{"formula": "Ag2HgSiSeS3", "sg": "No. 8", "xc": "DFT (r2SCAN)", "remark": "signs depend on the cell's orientation", "piezoelectric stress coefficient (e11) [C/m²]": -0.19, "piezoelectric stress coefficient (e12) [C/m²]": 0.52, "piezoelectric stress coefficient (e13) [C/m²]": 0.28, "piezoelectric stress coefficient (e15) [C/m²]": 0.38, "piezoelectric stress coefficient (e24) [C/m²]": -0.46, "piezoelectric stress coefficient (e26) [C/m²]": 0.08}
{"formula": "Mg2ScWO6", "sg": "P1", "xc": "r2SCAN+U and HSE06", "remark": "signs depend on the cell's orientation", "piezoelectric stress coefficient (e31) [C/m²]": -0.15, "piezoelectric stress coefficient (e32) [C/m²]": -0.34, "piezoelectric stress coefficient (e33) [C/m²]": -0.04, "piezoelectric stress coefficient (e34) [C/m²]": 0.13, "piezoelectric stress coefficient (e35) [C/m²]": 0.29, "piezoelectric stress coefficient (e36) [C/m²]": -0.27}
{"formula": "Y2GeMoO8", "sg": "I-4", "xc": "DFT (r2SCAN)", "remark": "signs depend on the cell's orientation", "piezoelectric stress coefficient (e14) [C/m²]": -1.25, "piezoelectric stress coefficient (e15) [C/m²]": -0.49, "piezoelectric stress coefficient (e31) [C/m²]": -0.26, "piezoelectric stress coefficient (e36) [C/m²]": -1.27}
{"formula": "Na4MgSi2Se6", "sg": "C2", "xc": "DFT (r2SCAN)", "remark": "signs depend on the cell's orientation", "piezoelectric stress coefficient (e34) [C/m²]": 0.03, "piezoelectric stress coefficient (e36) [C/m²]": -0.03}
{"formula": "Be2Si2AsP3", "sg": "No. 5", "xc": "DFT (r2SCAN)", "remark": "signs depend on the cell's orientation", "piezoelectric stress coefficient (e34) [C/m²]": -0.12, "piezoelectric stress coefficient (e36) [C/m²]": -0.12}
{"formula": "BaZrGe2O7", "sg": "No. 5", "xc": "DFT (r2SCAN)", "remark": "signs depend on the cell's orientation", "piezoelectric stress coefficient (e14) [C/m²]": 0.03, "piezoelectric stress coefficient (e16) [C/m²]": 0.48, "piezoelectric stress coefficient (e21) [C/m²]": -0.19, "piezoelectric stress coefficient (e22) [C/m²]": -0.37, "piezoelectric stress coefficient (e23) [C/m²]": -0.37, "piezoelectric stress coefficient (e25) [C/m²]": 0.00}
{"formula": "BaAu2SiSe3S", "sg": "No. 1", "xc": "r2SCAN+rVV10 and r2SCAN", "remark": "signs depend on the cell's orientation", "piezoelectric stress coefficient (e11) [C/m²]": -0.10, "piezoelectric stress coefficient (e12) [C/m²]": 0.13, "piezoelectric stress coefficient (e13) [C/m²]": -0.26, "piezoelectric stress coefficient (e14) [C/m²]": 0.08, "piezoelectric stress coefficient (e15) [C/m²]": 0.02, "piezoelectric stress coefficient (e16) [C/m²]": -0.08}
{"formula": "MnTiV2O6", "sg": "No. 1", "xc": "r2SCAN+U and HSE06", "remark": "signs depend on the cell's orientation", "piezoelectric stress coefficient (e21) [C/m²]": -0.42, "piezoelectric stress coefficient (e22) [C/m²]": -0.31, "piezoelectric stress coefficient (e23) [C/m²]": -0.07, "piezoelectric stress coefficient (e24) [C/m²]": -1.13, "piezoelectric stress coefficient (e25) [C/m²]": -0.57, "piezoelectric stress coefficient (e26) [C/m²]": -0.41}